DFT results

We ran HSE on Au on Si's site in 3C-SiC (space group F-43m) (3C polytype, charge +1, spin 1, about C1 symmetry, nucleus: Au with 4 C at 2.10 to 2.12 Å, part of the defect, 2.12 Å from the atom with the most spin) (remark: transition-metal guests' couplings missed their lab check; the ground state is unsure; the orbital term is left out, and may be large) and found that its isotropic ¹⁹⁷Au hyperfine coupling a is -76.7 MHz and its axial ¹⁹⁷Au hyperfine coupling b (A∥ = a + 2b) is -11.3 MHz.
When Si-site Au in zincblende Si0.5Ge0.5 (an ordered alloy, charge 0, spin 1/2, about Cs symmetry, nucleus: Au with 4 Ge at 2.43 to 2.51 Å, part of the defect, 2.5 Å from the atom with the most spin) is calculated with DD-PBE0 on HSE06 geometries (remark: transition-metal guests' couplings missed their lab check; not the lowest state that a search found; the ground state is unsure; sensitive to the k-mesh; rough, as it's sensitive to the k-mesh; the orbital term is left out, and may be large), the isotropic ¹⁹⁷Au hyperfine coupling a is -23.2 MHz and the axial ¹⁹⁷Au hyperfine coupling b (A∥ = a + 2b) is -11.5 MHz.
When substitutional Au in cubic diamond (C) (charge +1, spin 1, about C3v symmetry, nucleus: Au with 7 C at 1.90 to 2.52 Å, part of the defect and with the most spin) is calculated with DD-PBE0 on HSE06 geometries (remark: transition-metal guests' couplings missed their lab check; the orbital term is left out, and may be large), the isotropic ¹⁹⁷Au hyperfine coupling a is -58.7 MHz and the axial ¹⁹⁷Au hyperfine coupling b (A∥ = a + 2b) is -21.6 MHz.
When a defect pair of substitutional Au and interstitial Mn in Si-I (charge -1, spin 5/2, about C3v symmetry, nucleus: Au with 4 Si at 2.33 to 2.43 Å and 1 Mn at 2.52 Å, part of the defect, 2.52 Å from the atom with the most spin) is calculated with r2SCAN on HSE06 geometries (remark: transition-metal guests' couplings missed their lab check; sensitive to the k-mesh), the isotropic ¹⁹⁷Au hyperfine coupling a is 2.00 MHz and the axial ¹⁹⁷Au hyperfine coupling b (A∥ = a + 2b) is -0.96 MHz.